SnCdTe2 (P3m1), +3% biaxial strain in the (0001) plane; r2SCAN+rVV10 (remark: without LO-TO splitting); top optical phonon 170 cm⁻¹